Simulation summary

We ran HSE06 hybrid DFT on In2ZnCl4 (C2/m, #12) and found that its computed minimum direct energy gap is 3.164 eV and its directional harmonic mean hole mass ⟨1/mh*⟩⁻¹ is 1.018 mₑ.

We ran HSE06 hybrid DFT on AlGa4P4As (Imm2, #44) ((010) plane strained biaxially by +0.8%) and found that its computed minimum direct energy gap is 2.110 eV.

We ran vdW-DF3-opt1 on MgCd3S2Te2 (Cm) and found that its computed minimum direct energy gap is 0.816 eV.

We ran SCAN on molybdenum dinitride (P-6m2, #187) ((0001) plane strained biaxially by -3%) and found that its computed minimum direct energy gap is 1.306 eV.

When GaAuS2 (P42/m, #84) (fixed AuAlS2 cell) is calculated with HSE06 hybrid DFT, the computed minimum direct energy gap is 4.157 eV.

We ran HSE06 hybrid DFT on GaScN2 (P2/m, #10) ((100) plane strained biaxially by +2.4%) and found that its computed minimum direct energy gap is 2.337 eV, its total energy per atom referenced to zero strain is 16.04 meV per atom and its direction-averaged in-plane stress σip (positive for tension) is 9.807 GPa.

When CaCsP (P4/nmm, #129) ((001) plane strained biaxially by -0.5%) is calculated with HSE06 hybrid DFT, the computed minimum direct energy gap is 2.647 eV.

We ran TASK on WMgS4 (P2/c, #13) ((100) biaxial strain, ε∥ = -4.5%, ε⊥ = 0) and found that its computed minimum direct energy gap is 0.342 eV.